formula, space group, system, theory, remark, substitution energy [eV]
In2AlSb3, I-4m2, "Ga_Al center, site fraction 1/5", DFT-PBEsol, -, 0.03
Zr4Co7Ge6, Im-3m, "Ta_Zr center, site fraction 1/8", rev-vdW-DF2, doubtful: it includes the strain energy of another functional's geometry, 1.45